LaTe2S (Cmcm) was studied in r²SCAN+rVV10, where its electron occupation of the 5d subshell per lanthanum atom equals 1.8, its electron occupation of the 4f subshell per lanthanum atom equals 0.2, its E_F-referenced center of mass of the occupied La 4f partial DOS equals -2.20 eV, its electron occupation of the 5s subshell per tellurium atom equals 1.9, its E_F-referenced center of mass of the occupied Te 5s partial DOS equals -11.43 eV and its electron occupation of the 5p subshell per tellurium atom equals 4.1.
ScPdPt (P63/mmc) was studied in r²SCAN, where its mean atoms-in-molecules (AIM) charge on Sc equals 1.68 e, its mean atoms-in-molecules (AIM) charge on Pd equals -0.71 e and its mean atoms-in-molecules (AIM) charge on Pt equals -0.97 e.
Within r²SCAN, the Ti-Fe-Ni compound Ti₃FeNi₂ (P4/mmm, tetragonal) (remark: metallic, and in good metals electrons carry most of the heat) is found to have a Pugh's ratio B/G of 3.13, a longitudinal elastic wave velocity (v_l) of 5.77 km/s, a shear-wave speed c_s of 2.73 km/s, a mean acoustic wave velocity of 3.07 km/s, a Debye characteristic temperature of 386 K and a minimum phonon thermal conductivity of 1.1 W/m·K.
Within r²SCAN, CuAs₂O₆ (C2/c, monoclinic) is found to have an a-axis hole mass m_h,a of 1.5 mₑ, a hole eff. mass (b direction) of 1.8 mₑ and a m_h* (⊥ ab plane) of 42 mₑ.
the scandium tin oxide Sc₆Sn₂O (Fm3̄m, cubic) was studied in r²SCAN, where its real dielectric function ε_1(633 nm) equals 5.6 and its imaginary part of the dielectric constant at a wavelength of 633 nm equals 11.
C18H34MnN4O14 (P-1) was studied in r²SCAN+rVV10, where its closest Mn–O contact distance equals 2.10 Å.
the Ca-Ag-Au-Ga compound CaAgAuGa₂ (Imm2, orthorhombic) was studied in r²SCAN, where its volume-normalized absorption cross section of a small nanosphere in water (400–700 nm) equals 20 μm²/μm³ and its volume-normalized absorption cross section of a small nanosphere in water (700–1350 nm) equals 5.9 μm²/μm³.
the yttrium zinc germanide Y₂Zn₆Ge₃ (P6̄2m, hexagonal) was studied in r²SCAN, where its average Bader volume per Y atom equals 16.4 Å3, its average Bader volume per Zn atom equals 15.6 Å3 and its average Bader volume per Ge atom equals 23.1 Å3.